First-principles data

Within PBEsol on HSE06 geometries, the point defect Fe_Ga in GaN (gallium nitride) (charge -1, spin 2, about Cs symmetry, nucleus: Ga with 4 N at 1.92 to 1.96 Å, 3.15 Å from the atom with the most spin) (remark: not a gapped ground state in this method; the isotropic part lacks core polarization) is found to have an A_iso(⁶⁹Ga) of 8.83 MHz and a dipolar hyperfine coupling T(⁶⁹Ga) (A∥ = A_iso + 2T) of 0.76 MHz.